Simulation summary

HfZrO4 [Pc], interstitial H next to interstitial O, polar orthorhombic phase, Hf and Zr in alternate (001) planes, charge 0, spin 1/2, about C1 symmetry, nucleus: Zr with 8 O at 2.08 to 2.25 Å, 2.23 Å from the atom with the most spin by DFT-HSE06 (remark: this charge is never the stable one; the isotropic part lacks core polarization) → anisotropic component (A∥ − A$_{iso}$)/2 of the ⁹¹Zr hyperfine tensor 0.84 MHz
monoclinic ZrO2 [P21/c], interstitial H next to interstitial H, charge -1, spin 1/2, about C1 symmetry, nucleus: Zr with 7 O at 2.11 to 2.29 Å and 1 H at 2.40 Å, with the most spin by DD-PBE0 on HSE06 geometries (remark: hardly checked against measurements for such a metal; this charge is never the stable one; the orbital term is left out, and may be large; the isotropic part lacks core polarization) → anisotropic component (A∥ − A$_{iso}$)/2 of the ⁹¹Zr hyperfine tensor -10.5 MHz